Computed values

Formula; Theory; Remark; Thermochemical threshold energy at 0 K [eV]
gas-phase dissociative electron attachment e⁻ + InMe(OSiMe3) → In(OSiMe3) + CH3⁻; r²SCAN-D4//ωB97X-D3(BJ); not checked against measurements; 0.67
ion-pair production in the gas phase (e + ZrCl₄(CO) → CO⁺ + ZrCl₄⁻ + e); r²SCAN-D4//ωB97X-D3(BJ); not checked against measurements; 12.59